Computed values

amorphous HfO₂ with 6.7 OH groups/nm², surface Hf atom (bonded to 6 O, and to Cl of the adsorbate; 1.4 Å below the adsorbate-free surface's top heavy atom) beside intact adsorbed SiMe2Cl2, coverage 0.84 × 10¹⁴ cm⁻² by PBEsol ΔSCF on r²SCAN+rVV10 geometries (remark: its lab check passed, but had no case like this; one small patch, and a learned potential made the glass; its calibration, in a metal, may not carry over; at best metastable, as a reacted form is lower; a bond of the surface opens; less sure for a transition metal in a compound) => core-level Hf 4f7/2 binding energy (from the vacuum level of the adsorbate-free surface, calibrated to one measured line) 20.83 eV
Si(100)-(2×1), with one OH and one H on each dimer, and every OH on the same side of the row, Hf atom (in C16H41HfN4; bonded to 4 N, and to O of the surface) of reacted Hf(NEt2)4 (turned into C16H41HfN4 (with H from the slab, on O)), coverage 0.42 per nm² by PBEsol ΔSCF on r²SCAN+rVV10 geometries (remark: its lab check passed, but had no case like this; the surface is metastable, as it has a lower form; its calibration, in a metal, may not carry over; other products may be lower; less sure for a transition metal in a compound) => core-level Hf 4f7/2 binding energy (from the vacuum level of the adsorbate-free surface, calibrated to one measured line) 19.83 eV
GaN(10-10), with one F on each top Ga and one H on each top N, Hf atom (in C8H25HfN4; bonded to 4 N, and to 2 F of the surface) of reacted Hf(NMe2)4 (turned into C8H25HfN4 (with H from the slab, on F)), coverage 1.01 × 10¹⁴ cm⁻² by HSE06 ΔSCF on r²SCAN+rVV10 geometries (remark: its lab check passed, but had no case like this; its calibration, in a metal, may not carry over; other products may be lower; less sure for a transition metal in a compound) => core-level Hf 4f7/2 binding energy (from the vacuum level of the adsorbate-free surface, calibrated to one measured line) 21.89 eV
bare NiSi(010), in the setting Pnma, whose b is the shortest axis, Hf atom (in HfI2; bonded to 2 I, and to 3 Si and 3 Ni of the surface) of reacted HfI4 (split into HfI2 (on Ni and Si), I (on Ni) and I (on Si)), coverage 0.89 per nm² by RPBE ΔSCF on r²SCAN+rVV10 geometries (remark: its lab check passed, but had no case like this; the thin slab distorts; the surface is metastable, as it has a lower form; its calibration, in a metal, may not carry over; other products may be lower; less sure for a transition metal in a compound) => core-level Hf 4f7/2 binding energy (from the Fermi level, calibrated to one measured line) 14.86 eV
(111)-oriented TiN with one NH on every N site of the next growth layer, Hf atom (bonded to 4 F, and to 3 N of the surface) of intact adsorbed HfF4, coverage 1.08 × 10¹⁴ cm⁻² by r²SCAN ΔSCF on r²SCAN+rVV10 geometries (remark: its lab check passed, but had no case like this; an idealized termination; its calibration, in a metal, may not carry over; less sure for a transition metal in a compound) => core-level Hf 4f7/2 binding energy (from the Fermi level, calibrated to one measured line) 16.42 eV
unfunctionalized (0001) face of hexagonal La₂O₃, Hf atom (bonded to 4 N, and to O of the surface) of intact adsorbed Hf(NMe2)4, coverage 0.83 × 10¹⁴ cm⁻² by PBEsol ΔSCF on r²SCAN+rVV10 geometries (remark: its lab check passed, but had no case like this; its calibration, in a metal, may not carry over; a little less sure, as it converged slowly; less sure for a transition metal in a compound) => core-level Hf 4f7/2 binding energy (from the vacuum level of the adsorbate-free surface, calibrated to one measured line) 19.60 eV
hydroxylated monoclinic ZrO2(001), with 7.5 bridging OH per nm², Hf atom (in Cl2HHfO; bonded to O and 2 Cl, and to 3 O of the surface) of the adsorbed product of the step O-HfCl3* + H2O → O-HfCl2(OH)* + HCl (earlier: HfCl4 binds at O-H and loses Cl as HCl), coverage 0.93 per nm² by PBEsol ΔSCF on r²SCAN+rVV10 geometries (remark: its lab check passed, but had no case like this; its calibration, in a metal, may not carry over; the product may have lower forms; less sure for a transition metal in a compound) => core-level Hf 4f7/2 binding energy (from the vacuum level of the adsorbate-free surface, calibrated to one measured line) 21.34 eV
Mo(110), with half a layer of O in threefold hollows (2×1), Hf atom (bonded to 10 C and 2 Cl, and to O of the surface) of intact adsorbed HfCp2Cl2, coverage 0.89 per nm² by r²SCAN ΔSCF on r²SCAN+rVV10 geometries (remark: its lab check passed, but had no case like this; its calibration, in a metal, may not carry over; less sure for a transition metal in a compound) => core-level Hf 4f7/2 binding energy (from the Fermi level, calibrated to one measured line) 16.86 eV
α-cristobalite SiO2(101) with 4.9 NH2 per nm², Hf atom (bonded to 4 Cl, and to N and O of the surface) of intact adsorbed HfCl4, coverage 0.61 per nm² by PBEsol ΔSCF on r²SCAN+rVV10 geometries (remark: its lab check passed, but had no case like this; one of several forms of this termination; the surface is metastable, as it has a lower form; its calibration, in a metal, may not carry over; less sure for a transition metal in a compound) => core-level Hf 4f7/2 binding energy (from the vacuum level of the adsorbate-free surface, calibrated to one measured line) 21.41 eV
bare β-Ga2O3(010), Hf atom (in C6H18HfN3; bonded to 3 N, and to 2 O of the surface) of the adsorbed product of the step Hf(NMe2)4 → Hf(NMe2)3* + NMe2*, coverage 0.73 per nm² by HSE06 ΔSCF on r²SCAN+rVV10 geometries (remark: its lab check passed, but had no case like this; the surface is metastable, as it has a lower form; its calibration, in a metal, may not carry over; the product may have lower forms; less sure for a transition metal in a compound) => core-level Hf 4f7/2 binding energy (from the vacuum level of the adsorbate-free surface, calibrated to one measured line) 21.93 eV
bare Ru(0001), Hf atom (bonded to 4 O, and to Ru of the surface) of intact adsorbed Hf(OtBu)4, coverage 0.63 per nm² by PBEsol ΔSCF on r²SCAN+rVV10 geometries (remark: its lab check passed, but had no case like this; its calibration, in a metal, may not carry over; less sure for a transition metal in a compound) => core-level Hf 4f7/2 binding energy (from the Fermi level, calibrated to one measured line) 15.12 eV
Ge(100)-2×1 surface saturated with H–Ge–Ge–OH dimers, all oriented the same way within a row, Hf atom (in C8H25HfN4; bonded to 4 N, and to 2 O of the surface) of reacted Hf(NMe2)4 (turned into C8H26HfN4O (with H2O from the slab, on Ge and O)), coverage 0.78 × 10¹⁴ cm⁻² by PBEsol ΔSCF on r²SCAN+rVV10 geometries (remark: its lab check passed, but had no case like this; its calibration, in a metal, may not carry over; other products may be lower; less sure for a transition metal in a compound) => core-level Hf 4f7/2 binding energy (from the vacuum level of the adsorbate-free surface, calibrated to one measured line) 19.61 eV